DFT results

1. tetragonal (P42/nmc) ZrO2 with Mo on 12.5% of the cation sites and compensating vacancies on 6.25% of the cation sites, stress-free, one quasi-random Zr26Mo4O64 cell: r²SCAN+rVV10 (remark: the tetragonal cell is distorted, and is tetragonal only on average) effective coordination number of Mo 4.6, mean bond length of Mo 1.837 Å, effective coordination number of Zr 6.6, mean bond length of Zr 2.147 Å, effective coordination number of O 2.8, mean bond length of O 2.071 Å